Calculated properties

formula, case, functional, remark, activation barrier from the separately adsorbed reactants [eV]
reaction Mo(CH2CHCH2)Cp(CO)2* + H* → MoCp(CO)2* + CH3CHCH2* on Mo(110) precovered with 4.6 H per nm², A = 1.75 nm², r2SCAN+rVV10//rev-vdW-DF2, "the same calculation in rev-vdW-DF2 missed its lab check on clean surfaces' barriers; a bond is so stretched that an adsorbate may be little more than its pieces; an adsorbed state may be short-lived; a lower path, on which other bonds change too, may exist; the barrier may be too low, as DFT didn't follow the whole path; DFT didn't follow the whole path", 1.15
oxygen-assisted abstraction Ir(CH2CHCH2)(CO)3* + O* → Ir(CH2CCH2)(CO)3* + OH* on Ir(211) precovered with 7.7 O per nm², A = 1.82 nm², optB88-vdW//rev-vdW-DF2, "the same calculation in rev-vdW-DF2 missed its lab check on clean surfaces' barriers; an adsorbed state may be short-lived; it may split as it lands; the barrier may be too high, as the path starts above the reactants' lowest state", 2.06
reaction Ru(cod)(CO)3* + O* → Ru(CO)3* + cyclo[CH(O)CH2CH2CHCHCH2CH2CH]* on Ru(0001) precovered with 7.5 O per nm², "1.59 nm² cell, cod: 1,5-cyclooctadiene", r2SCAN+rVV10//rev-vdW-DF2, "the same calculation in rev-vdW-DF2 missed its lab check on clean surfaces' barriers; a ligand is bound by another atom than usual; the barrier may be far too high, as the path may not begin at the reactant's lowest pose; the path's real top is probably higher; only an estimate, as no saddle converged", 3.91
reaction Al(C2H5)* + H* → Al* + C2H6* on Al/Cu-terminated θ-CuAl2(101), -, optB88-vdW//rev-vdW-DF2, the same calculation in rev-vdW-DF2 missed its lab check, 1.55
reaction NH* + O* → OH* + N* on Al-terminated D023-ZrAl3(110), -, r2SCAN+rVV10//rev-vdW-DF2, the same calculation in rev-vdW-DF2 missed its lab check, 1.46
the reaction Ta((CH3)3CN)(N(CH3)2)2N* + H* → Ta((CH3)3CN)(N(CH3)2)N* + HN(CH3)2* on N-terminated ε-TaN(10-11), -, optB88-vdW//rev-vdW-DF2, the same calculation in rev-vdW-DF2 missed its lab check, 1.90
H2O_ads + O_ads → 2 OH_ads on the (100) surface of rhodium, -, optB88-vdW//rev-vdW-DF2, the same calculation in rev-vdW-DF2 missed its lab check; the saddle is mainly another motion than the bond's breaking; the top lies below the separated reactants or products, -0.09
"Ti(CH3)Cl3* + H* → TiCl3* + CH4* on Al3Ti(110) (Al termination, precovered with 17.1 H per nm²)", A = 1.4 nm², r2SCAN+rVV10//rev-vdW-DF2, "the same calculation in rev-vdW-DF2 missed its lab check on clean surfaces' barriers; the layer rearranges into a higher form than its reference, and a lower one may exist; the search may have missed a lower arrangement of the layer", 0.28
reaction Ti(CH3)2Cp2* + H* → Ti(CH3)Cp2* + CH4* on Si-terminated TiSi(210) (axes b < c < a), -, RPBE//rev-vdW-DF2, -, 0.77
conversion of Ti(CH3)Cl3* + Si* to Ti(CH3)Cl2* + SiCl* over Ti5Si3(0001) with a mixed Si–Ti termination, -, RPBE//rev-vdW-DF2, "the program warned about an electronic state; the barrier may be too low, as DFT didn't follow the whole path", 0.94
"HfI4* + SiCl3* → HfI3* + SiCl3I* over Si-terminated HfSi(210), with the axes ordered b < c < a", -, optB88-vdW//rev-vdW-DF2, "the same calculation in rev-vdW-DF2 missed its lab check; close to its periodic image, so may depend on the cell's size; the barrier may be too low, as DFT didn't follow the whole path; a much lower path may exist", 1.63
reaction HF* + O* → OH* + F* on Pt(111), -, rev-vdW-DF2, this method missed its lab check; the top lies below the separated reactants or products, 0.30
the reaction NH3* + Br* → NH2* + HBr* on Mo/Si-terminated tetragonal MoSi2(110), -, rev-vdW-DF2, this method missed its lab check, 1.63
step in which adsorbed RuF2 and adsorbed H react to give adsorbed RuF and adsorbed HF on Al/Ru-terminated RuAl(110), -, rev-vdW-DF2, "this method missed its lab check; the saddle is only one stage's, and another may be higher; DFT didn't follow the whole path", 1.63
the reaction HfNI2* + H* → HfNI* + HI* on Hf/N-terminated HfN(100), -, optB88-vdW//rev-vdW-DF2, "the same calculation in rev-vdW-DF2 missed its lab check; close to its periodic image, so may depend on the cell's size; freeing the products takes more than this barrier; the path's real top is probably higher; only an estimate, as no saddle converged; a reactant or product has no intact minimum", 3.18
"surface step Al(CH3)3* + CuCl* → Al(CH3)3Cl* + Cu* on the Al/Cu-terminated (001) surface of η2-CuAl, indexed with b < c < a", -, RPBE//rev-vdW-DF2, "only an estimate, as no saddle converged; further bonds break past the saddle", 0.75